DFT results

An O atom (bonded to 4 Zn; to 3 Zn without the defect; 3.25 Å from the defect) at an O vacancy holding two H (charge +2; as one H on metal and a hydroxyl; the missing O was bonded to 4 Zn; nearest metals Zn at 1.9 Å, Zn at 1.9 Å, Zn at 2.1 Å, Zn at 3.2 Å and Zn at 3.4 Å) in In-Zn-O in the amorphous phase (In:Zn at. ratio 1:3) was studied in LAK on r²SCAN geometries (remark: such values missed their lab check; a learned potential made the glass), where its NQCC C_Q for ¹⁷O equals -1.94 MHz. Within HSE06 on r²SCAN geometries, an O atom (bonded to 4 Zn; 3.13 Å from the defect) at interstitial H (charge -1; as a hydroxyl; nearest metals Zn at 2.4 Å, Zn at 2.6 Å, Zn at 2.6 Å, Zn at 2.6 Å and Zn at 2.7 Å) in amorphous Ga-Zn oxide (Ga:Zn = 1:2) (remark: such values missed their lab check; a learned potential made the glass; metals trap two of the electrons, and in HSE06 such forms are almost never as stable as charge +1; includes a lasting rearrangement of the glass) is found to have a NQCC C_Q for ¹⁷O of 1.63 MHz. An O atom (bonded to 2 In and 1 Ga; 3.59 Å from the defect) at an O vacancy holding one H (charge -1; as H on metal; the missing O was bonded to 2 In and 2 Ga; nearest metals Ga at 1.6 Å, In at 2.1 Å, Ga at 2.2 Å, In at 2.8 Å and Zn at 3.4 Å) in amorphous In-Ga-Zn oxide (In:Ga:Zn = 3:2:1) was studied in LAK on r²SCAN geometries (remark: such values missed their lab check; a learned potential made the glass; it may ionize in a larger cell; metals trap two of the electrons, and in HSE06 such forms are almost never as stable as charge +1), where its NQCC C_Q for ¹⁷O equals 4.61 MHz. An O atom (bonded to 1 In, 1 Ga and 2 Zn at 1.86 to 2.18 Å) in amorphous InGaZnO_x (In/Ga/Zn molar ratio 2/1/3) (defect-free, quenched sample 7) was studied in HSE06 on r²SCAN geometries (remark: such values missed their lab check; a learned potential made the glass), where its NQCC C_Q for ¹⁷O equals 2.83 MHz. An O atom (bonded to 3 In at 2.05 to 2.09 Å) in amorphous In-Ga-Zn oxide (In:Ga:Zn = 3:1:1) (defect-free, quenched sample 6) was studied in DFT (r2SCAN) (remark: such values missed their lab check; a learned potential made the glass), where its NQCC C_Q for ¹⁷O equals 3.77 MHz and its ηQ equals 0.69. Within LAK on r²SCAN geometries, an O atom (bonded to 3 In; 3.89 Å from the defect) at an O vacancy (charge 0; the missing O was bonded to 3 In and 1 Ga; nearest metals In at 1.8 Å, In at 2.0 Å, Ga at 2.1 Å, In at 2.7 Å and Ga at 3.7 Å) in amorphous In-Ga oxide (In:Ga = 3:1) (remark: such values missed their lab check; a learned potential made the glass; it may ionize in a larger cell) is found to have a NQCC C_Q for ¹⁷O of 4.42 MHz. Within HSE06 on r²SCAN geometries, an O atom (bonded to 3 Ga at 1.85 to 1.89 Å) (the higher in coupling of 2 such) in Ga-Zn-O in the amorphous phase (Ga:Zn at. ratio 5:1) (defect-free, quenched sample 7) (remark: such values missed their lab check; a learned potential made the glass) is found to have a NQCC C_Q for ¹⁷O of 5.88 MHz. An O atom (bonded to 3 Ga at 1.84 to 2.22 Å) in amorphous Ga-Zn oxide (Ga:Zn = 2:1) (defect-free, quenched sample 3) was studied in DFT (r2SCAN) (remark: such values missed their lab check; a learned potential made the glass), where its NQCC C_Q for ¹⁷O equals 5.73 MHz and its ηQ equals 0.73. Within DFT (r2SCAN), an O atom (bonded to 3 In at 2.06 to 2.18 Å) in glassy In2O3 (defect-free, quenched sample 5) (remark: such values missed their lab check; a learned potential made the glass) is found to have a NQCC C_Q for ¹⁷O of 4.06 MHz and a ηQ of 0.41. An O atom (bonded to 2 In and 2 Ga; 3.15 Å from the defect) at an O vacancy holding one H (charge +1; as H on metal; the missing O was bonded to 4 In; nearest metals In at 2.1 Å, In at 2.1 Å, In at 2.4 Å, In at 2.5 Å and Ga at 3.4 Å) in In-Ga-O in the amorphous phase (In:Ga at. ratio 2:1) was studied in DFT (r2SCAN) (remark: such values missed their lab check; a learned potential made the glass), where its NQCC C_Q for ¹⁷O equals 2.09 MHz and its ηQ equals 0.71. Within DFT (r2SCAN), an O atom (bonded to 1 In and 2 Ga at 1.86 to 2.15 Å) in a-InGaZnO4 obtained at a quenching rate of 3 K ps⁻¹ (defect-free, quenched sample 6) (remark: such values missed their lab check; a learned potential made the glass) is found to have a NQCC C_Q for ¹⁷O of 4.00 MHz and a ηQ of 0.71. Within DFT (r2SCAN), an O atom (bonded to 1 In and 2 Ga; 2.96 Å from the defect) at an O vacancy holding two H (charge +2; as one H on metal and a hydroxyl; the missing O was bonded to 3 Ga; nearest metals Ga at 1.5 Å, Zn at 2.9 Å, Ga at 3.0 Å, Ga at 3.0 Å and Ga at 3.0 Å) in amorphous InGaZnO_x (In/Ga/Zn molar ratio 1/4/1) (remark: such values missed their lab check; a learned potential made the glass; includes a lasting rearrangement of the glass) is found to have a NQCC C_Q for ¹⁷O of 3.41 MHz and a ηQ of 0.73. An O atom (bonded to 1 Ga and 3 Zn; 3.56 Å from the defect) at an O vacancy holding one H (charge -1; as H on metal; the missing O was bonded to 2 Ga and 1 Zn; nearest metals Ga at 1.4 Å, Ga at 1.6 Å, Zn at 1.7 Å, Zn at 3.2 Å and Zn at 3.3 Å) in amorphous Ga-Zn oxide (Ga:Zn = 1:5) was studied in LAK on r²SCAN geometries (remark: such values missed their lab check; a learned potential made the glass; it may ionize in a larger cell; metals trap two of the electrons, and in HSE06 such forms are almost never as stable as charge +1), where its NQCC C_Q for ¹⁷O equals 3.77 MHz. Within DFT (r2SCAN), an O atom (bonded to 3 In; 3.16 Å from the defect) at an O vacancy (charge +2; the missing O was bonded to 4 In; nearest metals In at 2.2 Å, In at 2.4 Å, In at 2.5 Å, In at 2.7 Å and In at 3.6 Å) in amorphous InGaZnO_x (In/Ga/Zn molar ratio 4/1/1) (remark: such values missed their lab check; a learned potential made the glass) is found to have a NQCC C_Q for ¹⁷O of 5.77 MHz and a ηQ of 0.48. An O atom (bonded to 2 Ga and 2 Zn; 3.12 Å from the defect) (the lower in coupling of 2 such) at an O vacancy holding two H (charge 0; as two H on metals; the missing O was bonded to 2 Ga and 1 Zn; nearest metals Ga at 1.8 Å, Ga at 1.9 Å, Zn at 2.4 Å, Zn at 2.6 Å and Ga at 3.4 Å) in amorphous Ga-Zn oxide (Ga:Zn = 1:1) was studied in HSE06 on r²SCAN geometries (remark: such values missed their lab check; a learned potential made the glass; includes a lasting rearrangement of the glass; the sign means little, as η is near 1), where its NQCC C_Q for ¹⁷O equals -2.99 MHz. An O atom (bonded to 1 In and 3 Zn at 1.99 to 2.10 Å) in In-Zn-O in the amorphous phase (In:Zn at. ratio 1:1) (defect-free, quenched sample 7) was studied in HSE06 on r²SCAN geometries (remark: such values missed their lab check; a learned potential made the glass; the sign means little, as η is near 1), where its NQCC C_Q for ¹⁷O equals 2.91 MHz.